Calculated properties

We ran DFT-HSE06 on a substitutional thallium impurity ($\mathrm{Tl_{Si}}$) in diamond cubic Si (charge 0, spin 1/2, about C3v symmetry, nucleus: Si with 3 Si at 2.33 Å and 1 Tl at 2.64 Å, with the most spin) (remark: probably depends on the cell's size) and found that its local spin population from Voronoi analysis is 0.215 electrons, its PAW-sphere s spin population of the atom is 0.006 electrons, its integrated p spin density inside the atomic PAW sphere is 0.085 electrons and its integrated d spin density inside the atomic PAW sphere is 0.002 electrons.

When a hydrogen–phosphorus defect pair ($\mathrm{H_{i}}$–$\mathrm{P_{Si}}$) in sinoite (N$_2$OSi$_2$) (charge -1, spin 1/2, about C1 symmetry, nucleus: Si with 1 O at 1.62 Å and 3 N at 1.72 to 1.73 Å, 2.74 Å from the atom with the most spin) is calculated with DFT-HSE06 (remark: this charge is never the stable one), the local spin population from Voronoi analysis is 0.006 electrons, the PAW-sphere s spin population of the atom is 0.001 electrons, the integrated p spin density inside the atomic PAW sphere is 0.001 electrons and the integrated d spin density inside the atomic PAW sphere is 0.001 electrons.

When N on As's site next to a vacancy of Ga in zinc-blende GaAs (F-43m) (charge -1, spin 1, about Cs symmetry, nucleus: Ga with 4 As at 2.46 to 2.49 Å, 4.5 Å from the atom with the most spin, mean of 2 alike) is calculated with DFT-HSE06, the local spin population from Voronoi analysis is 0.036 electrons, the PAW-sphere s spin population of the atom is 0.002 electrons, the integrated p spin density inside the atomic PAW sphere is 0.021 electrons and the integrated d spin density inside the atomic PAW sphere is 0.005 electrons.

We ran DD-PBE0 on HSE06 geometries on a magnesium-for-silicon substitution ($\mathrm{Mg_{Si}}$) in 4H-CSi (4H polytype, charge -1, spin 1/2, on the quasi-cubic site of Si, about Cs symmetry, nucleus: Si with 4 C at 1.86 to 1.89 Å, 1.86 Å from the atom with the most spin) and found that its local spin population from Voronoi analysis is 0.005 electrons.

We ran PBEsol on HSE06 geometries on Ti on Si's site next to interstitial H in beta-Si3N4 (P63/m) (charge 0, spin 1/2, about Cs symmetry, nucleus: Si with 4 N at 1.67 to 1.74 Å, 3.2 Å from the atom with the most spin) and found that its local spin population from Voronoi analysis is 0.008 electrons.

When a fluorine–fluorine defect pair ($\mathrm{F_{i}}$–$\mathrm{F_{O}}$) in GaInO$_4$Zn (P2/m, monoclinic) (Ga and Zn ordered in rows, charge +1, spin 1/2, on the O site with 2 Ga and 2 Zn at a mean 1.99 Å, about C1 symmetry, nucleus: F with 1 Ga at 1.91 Å and 2 Zn at 1.95 to 2.07 Å, part of the defect, 2.33 Å from the atom with the most spin) is calculated with DFT-HSE06, the local spin population from Voronoi analysis is 0.016 electrons and the integrated p spin density inside the atomic PAW sphere is 0.016 electrons.

We ran DD-PBE0 on HSE06 geometries on a vacancy on the oxygen sublattice ($\mathrm{V_{O}}$) in HfO$_4$Zr (Pc, monoclinic) (polar orthorhombic phase, Hf and Zr in alternate (001) planes, charge -1, spin 1/2, on the O site with 2 Hf and 2 Zr at a mean 2.19 Å, about C1 symmetry, nucleus: Hf with 6 O at 2.04 to 2.23 Å, 3.39 Å from the atom with the most spin) and found that its local spin population from Voronoi analysis is 0.108 electrons.

When an oxygen–oxygen defect pair ($\mathrm{O_{i}}$–$\mathrm{O_{i}}$) in α-quartz O$_2$Si (charge -1, spin 1/2, about C1 symmetry, nucleus: Si with 5 O at 1.63 to 2.03 Å, 2.03 Å from the atom with the most spin) is calculated with DD-PBE0 on HSE06 geometries, the local spin population from Voronoi analysis is -0.002 electrons.

When a hydrogen–vacancy defect pair ($\mathrm{H_{i}}$–$\mathrm{V_{Si}}$) in zinc-blende GeSi (F$\bar{4}$3m, cubic) (an ordered alloy, charge -1, spin 1, about C3v symmetry, nucleus: Ge with 4 Si at 2.40 to 2.42 Å, 4.09 Å from the atom with the most spin, mean of 6 alike) is calculated with DFT-HSE06, the local spin population from Voronoi analysis is 0.032 electrons, the PAW-sphere s spin population of the atom is 0.003 electrons, the integrated p spin density inside the atomic PAW sphere is 0.017 electrons and the integrated d spin density inside the atomic PAW sphere is 0.001 electrons.

We ran r2SCAN on HSE06 geometries on an iron interstitial ($\mathrm{Fe_{i}}$) in monoclinic HfO$_2$ (P2$_1$/c, monoclinic) (charge 0, spin 1, about C1 symmetry, nucleus: Hf with 7 O at 2.10 to 2.24 Å and 1 Fe at 2.73 Å, 2.73 Å from the atom with the most spin) and found that its local spin population from Voronoi analysis is -0.102 electrons.

We ran PBEsol on HSE06 geometries on a vacancy on the germanium sublattice ($\mathrm{V_{Ge}}$) in quartz-type GeO$_2$ (charge -1, spin 1/2, about C1 symmetry, nucleus: Ge with 4 O at 1.73 to 1.74 Å, 4.42 Å from the atom with the most spin) (remark: this charge is never the stable one; another electronic state than HSE06's) and found that its local spin population from Voronoi analysis is 0.000 electrons.

We ran PBEsol on HSE06 geometries on a vacancy of O in rutile TiO2 (P42/mnm) (charge 0, spin 1, about C1 symmetry, nucleus: Ti with 6 O at 1.98 to 2.05 Å, 5.45 Å from the atom with the most spin) and found that its local spin population from Voronoi analysis is 0.399 electrons.